DFT results

At the HSE06 + transition-state theory with a kT/h prefactor level, a Si dangling bond (backed by three Si, a model of the Pb1 centre) near the interface of Si(001)/Si4O5N2 system (1.0 Å into the Si from interface 2, total charge +1, reaction: Si-H + H in a bond of the channel → bare Si + H2) (remark: one path at one site in one model; the H2 is bound to the site; the reactants have a lower arrangement; this method missed its lab check) shows a log10 of the ZPE-corrected forward rate constant in s⁻¹ at 125 °C of 6.4 and a log10 of the ZPE-corrected forward rate constant in s⁻¹ at 400 °C of 9.3.
At the HSE06 + transition-state theory with a kT/h prefactor level, a normally bonded Si-Si pair close to the interface in SiO2-on-Si(001) model 3 (1.6 Å into the Si from interface 1, total charge 0, reaction: Si-Si + HF → Si-F + H-Si) (remark: one path at one site in one model; an end point may not be fully relaxed; not checked against measurements) shows a log10 of the ZPE-corrected forward rate constant in s⁻¹ at 125 °C of -9.3, a log10 of the ZPE-corrected forward rate constant in s⁻¹ at 400 °C of 0.0, a log10(k_reverse [s⁻¹]) at 125 °C, incl. ZPE of -11.8 and a log10(k_reverse [s⁻¹]) at 400 °C, incl. ZPE of -1.4.
At the HISS + transition-state theory with a kT/h prefactor level, regular aluminum-oxygen bond near the interface of amorphous Al2O3 on amorphous In3GaZn2O8 (0.0 Å into the amorphous Al2O3 from interface 1, total charge 0, reaction: among the atoms of Al-O + HF, a step that breaks Zn-O, Zn-O, O-H, O-Al and Al-O and forms Ga-O, Zn-O, Zn-O, Zn-O, O-H and Al-O) (remark: one path at one site in one model; a more direct path may be much lower; may include a change elsewhere in the stack; not checked against measurements) shows a log10 of the ZPE-corrected forward rate constant in s⁻¹ at 125 °C of 6.7, a log10 of the ZPE-corrected forward rate constant in s⁻¹ at 400 °C of 9.4, a log10(k_reverse [s⁻¹]) at 125 °C, incl. ZPE of 4.0 and a log10(k_reverse [s⁻¹]) at 400 °C, incl. ZPE of 7.9.
At the HSE06 + transition-state theory with a kT/h prefactor level, near-interfacial V_O in an amorphous Al2O3/InGaZn4O7 bilayer, both layers amorphous (0.2 Å into the amorphous InGaZn4O7 from interface 2, total charge 0, reaction: the O vacancy + H2 → 2 H on its cations) (remark: one path at one site in one model; an end point may not be fully relaxed; not checked against measurements) shows a log10 of the ZPE-corrected forward rate constant in s⁻¹ at 125 °C of 4.5 and a log10 of the ZPE-corrected forward rate constant in s⁻¹ at 400 °C of 8.2.
At the HSE06+D3(BJ) + transition-state theory with a kT/h prefactor level, a regular Hf-O bond near the interface of amorphous HfO2 on monolayer MoS2 (2.1 Å into the amorphous HfO2 from interface 1, total charge 0, reaction: Hf-O + H2 → Hf-H + H-O) (remark: one path at one site in one model; not checked against measurements) shows a log10 of the ZPE-corrected forward rate constant in s⁻¹ at 125 °C of 5.4 and a log10 of the ZPE-corrected forward rate constant in s⁻¹ at 400 °C of 8.7.
At the HSE06 + transition-state theory with a kT/h prefactor level, O-vacancy defect near the interface of an amorphous SiO2 film on amorphous InGaZnO4 (model #2) (1.3 Å into the amorphous InGaZnO4 from interface 2, total charge +1, reaction: H in the O vacancy → the vacancy + H on a nearby anion) (remark: one path at one site in one model; not checked against measurements) shows a log10 of the ZPE-corrected forward rate constant in s⁻¹ at 125 °C of -0.8 and a log10 of the ZPE-corrected forward rate constant in s⁻¹ at 400 °C of 5.0.
At the RPBE + transition-state theory with a kT/h prefactor level, a regular Si-O bond near the interface of SiO2 on the polar faces of 4H-SiC (0.1 Å into the amorphous SiO2 from interface 1, the Si face, (0001), of 4H-SiC against SiO2, total charge 0, reaction: Si-O + H2O → Si-OH + H-O) (remark: one path at one site in one model; the bonds that change differ from those named; more than one step, with one saddle converged; not checked against measurements) shows a log10 of the ZPE-corrected forward rate constant in s⁻¹ at 125 °C of -48.7 and a log10 of the ZPE-corrected forward rate constant in s⁻¹ at 400 °C of -23.3.
According to r2SCAN + transition-state theory with a kT/h prefactor, defect-free O site near the all-amorphous interface of Al2O3 on InGa3Zn2O8 (1.9 Å into the amorphous Al2O3 from interface 2, total charge +1, reaction: O-H → H on another O, sought towards the channel's middle) (remark: one path at one site in one model; not checked against measurements) has a log10 of the ZPE-corrected forward rate constant in s⁻¹ at 125 °C of 8.4 and a log10 of the ZPE-corrected forward rate constant in s⁻¹ at 400 °C of 10.5.
According to LC-ωPBE + transition-state theory with a kT/h prefactor, an As_2O≡Ga• centre near the interface of Al2O3 on Ga-terminated GaAs(001) (0.8 Å into the GaAs from interface 1, the upper cation-terminated (001) face of GaAs against Al2O3, total charge 0, reaction: Ga• + H2 → Ga-H + H) (remark: one path at one site in one model; the released atom ends up bonded, not free; not checked against measurements) has a log10 of the ZPE-corrected forward rate constant in s⁻¹ at 125 °C of 4.5, a log10 of the ZPE-corrected forward rate constant in s⁻¹ at 400 °C of 8.1, a log10(k_reverse [s⁻¹]) at 125 °C, incl. ZPE of -1.3 and a log10(k_reverse [s⁻¹]) at 400 °C, incl. ZPE of 4.8.
According to LC-ωPBE + transition-state theory with a kT/h prefactor, a Ga dangling bond with two As and one O back-bond near the Al2O3/cation-terminated In0.5Ga0.5As(001) interface (0.5 Å into the In0.5Ga0.5As from interface 1, the upper cation-terminated (001) face of In0.5Ga0.5As against Al2O3, total charge 0, reaction: Ga• + H2 → Ga-H + H) (remark: one path at one site in one model; the released atom ends up bonded, not free; not checked against measurements) has a log10 of the ZPE-corrected forward rate constant in s⁻¹ at 125 °C of 1.6 and a log10 of the ZPE-corrected forward rate constant in s⁻¹ at 400 °C of 6.5.
According to r2SCAN+rVV10 + transition-state theory with a kT/h prefactor, a Si dangling bond (backed by two Si and one O) near the interface of HfO2/SiO2 on Si(001) (0.5 Å into the Si from interface 4, the lower (001) face of Si against SiO2, total charge 0, reaction: Si-H + H′2 → Si-H′ + HH′) (remark: one path at one site in one model; the reactants have a lower arrangement; the same calculation in HSE06 missed its lab check) has a log10 of the ZPE-corrected forward rate constant in s⁻¹ at 125 °C of -6.7 and a log10 of the ZPE-corrected forward rate constant in s⁻¹ at 400 °C of 1.6.
According to HSE06+D3(BJ) + transition-state theory with a kT/h prefactor, an S vacancy near the interface of h-BN on monolayer MoS2 (1.5 Å into the monolayer MoS2 from interface 1, total charge +1, reaction: H in the S vacancy → the vacancy + H on a nearby anion) (remark: one path at one site in one model; may include a change elsewhere in the stack; not checked against measurements) has a log10 of the ZPE-corrected forward rate constant in s⁻¹ at 125 °C of -9.2, a log10 of the ZPE-corrected forward rate constant in s⁻¹ at 400 °C of 0.1, a log10(k_reverse [s⁻¹]) at 125 °C, incl. ZPE of -0.6 and a log10(k_reverse [s⁻¹]) at 400 °C, incl. ZPE of 5.1.
According to HISS + transition-state theory with a kT/h prefactor, near-interfacial V_O in an amorphous ZrO2/SiO2 bilayer, both layers amorphous (0.3 Å into the amorphous ZrO2 from interface 1, total charge +2, reaction: H in the O vacancy + H on a nearby anion → the vacancy + H2) (remark: one path at one site in one model; the reactants have a lower arrangement; not checked against measurements) has a log10 of the ZPE-corrected forward rate constant in s⁻¹ at 125 °C of -10.1 and a log10 of the ZPE-corrected forward rate constant in s⁻¹ at 400 °C of -0.5.
According to HSE06 + transition-state theory with a kT/h prefactor, a Ge dangling bond (backed by three Ge) near the interface of GeO2 on Ge(001) (1.5 Å into the Ge from interface 2, total charge 0, reaction: Ge-H → bare Ge + H on a nearby anion) (remark: one path at one site in one model; not checked against measurements) has a log10 of the ZPE-corrected forward rate constant in s⁻¹ at 125 °C of 5.3 and a log10 of the ZPE-corrected forward rate constant in s⁻¹ at 400 °C of 8.6.
According to r2SCAN + transition-state theory with a kT/h prefactor, a missing oxygen atom near the interface of o-Hf0.5Zr0.5O2(100) on a-SiO2 (1.8 Å into the orthorhombic Hf0.5Zr0.5O2 from interface 2, total charge +1, reaction: H in the O vacancy → the vacancy + H on a nearby anion) (remark: one path at one site in one model; an end point may not be fully relaxed; the path dips below its start; not checked against measurements) has a log10 of the ZPE-corrected forward rate constant in s⁻¹ at 125 °C of -13.8 and a log10 of the ZPE-corrected forward rate constant in s⁻¹ at 400 °C of -2.6.
According to HISS + transition-state theory with a kT/h prefactor, a regular Al-O bond near the interface of Al2O3 on Ge(001) (0.9 Å into the amorphous Al2O3 from interface 1, the upper (001) face of Ge against Al2O3, total charge 0, reaction: Al-O + H2 → Al-H + H-O) (remark: one path at one site in one model; not checked against measurements) has a log10 of the ZPE-corrected forward rate constant in s⁻¹ at 125 °C of -16.3 and a log10 of the ZPE-corrected forward rate constant in s⁻¹ at 400 °C of -4.1.
At the RPBE + transition-state theory with a kT/h prefactor level, a vacant O site near the interface of SiO2 on both polar faces of GaN (6.1 Å into the amorphous SiO2 from interface 1, the Ga face, (0001), of GaN against SiO2, total charge 0, reaction: Si-Si + H2O → Si-OH + H-Si) (remark: one path at one site in one model; may include a change elsewhere in the stack; not checked against measurements) shows a log10 of the ZPE-corrected forward rate constant in s⁻¹ at 125 °C of 0.7, a log10 of the ZPE-corrected forward rate constant in s⁻¹ at 400 °C of 5.9, a log10(k_reverse [s⁻¹]) at 125 °C, incl. ZPE of -31.7 and a log10(k_reverse [s⁻¹]) at 400 °C, incl. ZPE of -13.3.
At the r2SCAN + transition-state theory with a kT/h prefactor level, an N dangling bond (backed by two Si) near the interface of Si3N4 on the polar faces of GaN (3.3 Å into the amorphous Si3N4 from interface 2, the N face, (000-1), of GaN against Si3N4, total charge 0, reaction: N• + H2 → N-H + H) (remark: one path at one site in one model; the released atom ends up bonded, not free; more than one step, with one saddle converged; not checked against measurements) shows a log10 of the ZPE-corrected forward rate constant in s⁻¹ at 125 °C of 9.5 and a log10 of the ZPE-corrected forward rate constant in s⁻¹ at 400 °C of 11.1.
According to r2SCAN + transition-state theory with a kT/h prefactor, an N dangling bond (backed by two Si) near the interface of Si3N4 on Si(001) (0.1 Å into the Si from interface 2, total charge 0, reaction: N-H → bare N + H in a nearby bond) (remark: one path at one site in one model; not checked against measurements) has a log10 of the ZPE-corrected forward rate constant in s⁻¹ at 125 °C of -17.4, a log10 of the ZPE-corrected forward rate constant in s⁻¹ at 400 °C of -4.8, a log10(k_reverse [s⁻¹]) at 125 °C, incl. ZPE of 1.9 and a log10(k_reverse [s⁻¹]) at 400 °C, incl. ZPE of 6.6.
At the HSE06 + transition-state theory with a kT/h prefactor level, near-interfacial V_O in an amorphous Al2O3/InGaZnO4 bilayer, both layers amorphous (6.6 Å into the amorphous InGaZnO4 from interface 2, total charge +2, reaction: H in the O vacancy + H on a nearby anion → the vacancy + H2) (remark: one path at one site in one model; the reactants have a lower arrangement; not checked against measurements) shows a log10 of the ZPE-corrected forward rate constant in s⁻¹ at 125 °C of 10.3 and a log10 of the ZPE-corrected forward rate constant in s⁻¹ at 400 °C of 11.6.
According to HSE06+D3(BJ) + transition-state theory with a kT/h prefactor, a non-bridging O bonded to one Hf near the a-HfO2/1L WSe2 interface (1.2 Å into the amorphous HfO2 from interface 1, total charge 0, reaction: O-H + H′2 → O-H′ + HH′) (remark: one path at one site in one model; more than one step, with one saddle converged; not checked against measurements) has a log10 of the ZPE-corrected forward rate constant in s⁻¹ at 125 °C of 2.3, a log10 of the ZPE-corrected forward rate constant in s⁻¹ at 400 °C of 6.9, a log10(k_reverse [s⁻¹]) at 125 °C, incl. ZPE of 2.3 and a log10(k_reverse [s⁻¹]) at 400 °C, incl. ZPE of 6.9.
At the r2SCAN+rVV10 + transition-state theory with a kT/h prefactor level, a Si dangling bond (backed by three Si, a centre of the Pb family) near the interface of SiO2 layer on Si0.75Ge0.25(110) strained to match silicon in-plane (0.9 Å into the Si0.75Ge0.25 from interface 1, total charge 0, reaction: Si• + HF → Si-F + H) (remark: one path at one site in one model; the released atom ends up bonded, not free; not checked against measurements) shows a log10 of the ZPE-corrected forward rate constant in s⁻¹ at 125 °C of 2.9, a log10 of the ZPE-corrected forward rate constant in s⁻¹ at 400 °C of 7.2, a log10(k_reverse [s⁻¹]) at 125 °C, incl. ZPE of -0.7 and a log10(k_reverse [s⁻¹]) at 400 °C, incl. ZPE of 5.1.
According to HSE06 + transition-state theory with a kT/h prefactor, oxygen vacancy (V_O) in the vicinity of the Al2O3/GaN(0001) interface (1.1 Å into the amorphous Al2O3 from interface 1, the Ga face, (0001), of GaN against Al2O3, total charge 0, reaction: the O vacancy + H2 → 2 H on its cations) (remark: one path at one site in one model; not checked against measurements) has a log10 of the ZPE-corrected forward rate constant in s⁻¹ at 125 °C of 8.0, a log10 of the ZPE-corrected forward rate constant in s⁻¹ at 400 °C of 10.3, a log10(k_reverse [s⁻¹]) at 125 °C, incl. ZPE of -11.5 and a log10(k_reverse [s⁻¹]) at 400 °C, incl. ZPE of -1.3.
At the RPBE + transition-state theory with a kT/h prefactor level, a near-interface Si dangling bond backed by three Si, HfO2 on Si(001) (0.6 Å into the Si from interface 1, the upper (001) face of Si against HfO2, total charge 0, reaction: Si-H → H in one of that atom's back bonds) (remark: one path at one site in one model; the same calculation in HSE06 missed its lab check) shows a log10 of the ZPE-corrected forward rate constant in s⁻¹ at 125 °C of -3.5 and a log10 of the ZPE-corrected forward rate constant in s⁻¹ at 400 °C of 3.4.
According to HISS + transition-state theory with a kT/h prefactor, regular indium-oxygen bond near the interface of amorphous HfO2 on amorphous InGaZn4O7 (0.7 Å into the amorphous InGaZn4O7 from interface 2, total charge 0, reaction: among the atoms of In-O + HF, a step that breaks Ga-F, Zn-O, Zn-O, Zn-O, O-Hf, Hf-O, Hf-O and O-H and forms Zn-F, Zn-O, Zn-O, O-Hf, O-Hf, Hf-O, Hf-O and O-H) (remark: one path at one site in one model; a more direct path may be much lower; an end point may not be fully relaxed; may include a change elsewhere in the stack; more than one step, with one saddle converged; not checked against measurements) has a log10 of the ZPE-corrected forward rate constant in s⁻¹ at 125 °C of 0.4, a log10 of the ZPE-corrected forward rate constant in s⁻¹ at 400 °C of 5.7, a log10(k_reverse [s⁻¹]) at 125 °C, incl. ZPE of 1.5 and a log10(k_reverse [s⁻¹]) at 400 °C, incl. ZPE of 6.4.
At the HISS + transition-state theory with a kT/h prefactor level, an O vacancy near the interface of m-HfO2(001) on a-SiO2 (0.2 Å into the monoclinic HfO2 from interface 1, total charge 0, reaction: the O vacancy + H2 → 2 H on its cations) (remark: one path at one site in one model; not checked against measurements) shows a log10 of the ZPE-corrected forward rate constant in s⁻¹ at 125 °C of 1.5, a log10 of the ZPE-corrected forward rate constant in s⁻¹ at 400 °C of 6.4, a log10(k_reverse [s⁻¹]) at 125 °C, incl. ZPE of -10.9 and a log10(k_reverse [s⁻¹]) at 400 °C, incl. ZPE of -0.9.
At the HSE06 + transition-state theory with a kT/h prefactor level, near-interfacial V_O in an amorphous HfO2/Al2O3 bilayer, both layers amorphous (5.0 Å into the amorphous Al2O3 from interface 1, total charge 0, reaction: the O vacancy + H2 → 2 H on its cations) (remark: one path at one site in one model; may include a change elsewhere in the stack; not checked against measurements) shows a log10 of the ZPE-corrected forward rate constant in s⁻¹ at 125 °C of 8.8, a log10 of the ZPE-corrected forward rate constant in s⁻¹ at 400 °C of 10.7, a log10(k_reverse [s⁻¹]) at 125 °C, incl. ZPE of -29.1 and a log10(k_reverse [s⁻¹]) at 400 °C, incl. ZPE of -11.7.
At the HISS + transition-state theory with a kT/h prefactor level, a threefold-coordinated N with a dangling bond (bonded to two Ga and one Al) near Si3N4/Al0.25Ga0.75N interfaces on polar Al0.25Ga0.75N faces (0.9 Å into the Al0.25Ga0.75N from interface 2, the N face, (000-1), of Al0.25Ga0.75N against Si3N4, total charge 0, reaction: N• + H2 → N-H + H) (remark: one path at one site in one model; the released atom ends up bonded, not free; an end point may not be fully relaxed; more than one step, with one saddle converged; not checked against measurements) shows a log10 of the ZPE-corrected forward rate constant in s⁻¹ at 125 °C of 9.5 and a log10 of the ZPE-corrected forward rate constant in s⁻¹ at 400 °C of 11.1.
According to r2SCAN + transition-state theory with a kT/h prefactor, V_O near the amorphous-Al2O3/ZnO(11-20) interface (5.5 Å into the ZnO from interface 1, total charge +1, reaction: H in the O vacancy → the vacancy + H on a nearby anion) (remark: one path at one site in one model; not checked against measurements) has a log10 of the ZPE-corrected forward rate constant in s⁻¹ at 125 °C of -10.6 and a log10 of the ZPE-corrected forward rate constant in s⁻¹ at 400 °C of -0.8.
According to HSE06 + transition-state theory with a kT/h prefactor, a regular Ga-O bond near the interface of amorphous HfO2 on amorphous InGaZnO4 (1.4 Å into the amorphous InGaZnO4 from interface 1, total charge 0, reaction: among the atoms of Ga-O + HF, a step that breaks Ga-O, In-O, In-O, In-O, In-F, In-O, In-O, Zn-O, Zn-O, O-Hf, O-Hf and Hf-O and forms Ga-F, Ga-O, Ga-O, Ga-O, In-O, In-O, In-O, In-O, Zn-O, O-Hf, Hf-O, Hf-O and Hf-H) (remark: one path at one site in one model; a more direct path may be much lower; may include a change elsewhere in the stack; not checked against measurements) has a log10 of the ZPE-corrected forward rate constant in s⁻¹ at 125 °C of -3.1, a log10 of the ZPE-corrected forward rate constant in s⁻¹ at 400 °C of 3.7, a log10(k_reverse [s⁻¹]) at 125 °C, incl. ZPE of 11.0 and a log10(k_reverse [s⁻¹]) at 400 °C, incl. ZPE of 12.0.